r2SCAN+rVV10 predicts that C10H8FNO4 in P-1 has a n(C 2p) per atom summed over filled states of 2.6, an occupied C 2p band centre relative to the VBM of -5.74 eV, a n(H 1s) per atom summed over filled states of 0.6, an occupied H 1s band centre relative to the VBM of -5.94 eV, a n(O 2p) per atom summed over filled states of 4.3 and an occupied O 2p band centre relative to the VBM of -4.70 eV. r2SCAN predicts that MgIn9Ga2 in P4/mmm has an absorptive part of the interband relative permittivity at 3 eV of 4.3 and an absorptive part of the interband relative permittivity at 5 eV of 0.94.